DFT results

compound	system	method	remark	E_seg relative to the most stable site in bulk Mo (negative if bound) [eV]
interstitial-C-containing asymmetric Σ27 GB in bcc Mo, planes (1 4̄ 1)/(1̄1 4̄ 5), misorientation angle 35.4°	rank 50 among 67 sites, lowest MLIP energy first, solute density 0.79 nm⁻²	RPBE	not checked against measurements	-0.30